crystal & space group & method & energy of mixing from ZrH2 and HfH2 in the I4/mmm structure [meV/atom] \\
\hline
tetragonal HfZrH$_{4}$ & No. 123 & RPA@r²SCAN & -0.168 \\